{"formula": "Ir-Ag-Cu compound Ir3Ag2Cu2", "sg": "#107", "xc": "SevenNet-l3i5 (machine-learned potential)", "atomic volume [Å³/atom]": 15.0}
{"formula": "TiTaNbCo", "sg": "F-43m", "xc": "rSCAN", "atomic volume [Å³/atom]": 15.3}